Simulation summary

DFT-HSE06 gives KOsCl₆ [#15] a calculated band gap of 2.21 eV.
r²SCAN+rVV10 gives Na₄Sb₃AsSe₈ [#166] a 5s orbital population per Sb atom (occupied states) of 2.0, an occupied Sb 5s band center relative to the valence band maximum of -8.02 eV, a 5p orbital population per Sb atom (occupied states) of 2.4, a 4s orbital population per As atom (occupied states) of 2.0, an occupied As 4s band center relative to the valence band maximum of -10.23 eV and a 4p orbital population per As atom (occupied states) of 2.6.
DFT-r2SCAN gives Mg₉InAl₂ [#123] a worst-axis ρ_0λ of 11.1 ×10⁻¹⁶ Ω m².
r²SCAN+rVV10 predicts that Ba2CrThTe7 [Pnma] has a 5p orbital population per Ba atom (occupied states) of 6.0, an E_F-referenced center of mass of the occupied Ba 5p partial DOS of -13.61 eV, a 3d orbital population per Cr atom (occupied states) of 4.8, an E_F-referenced center of mass of the occupied Cr 3d partial DOS of -2.66 eV, a 6d orbital population per Th atom (occupied states) of 2.6 and a 5f orbital population per Th atom (occupied states) of 0.6.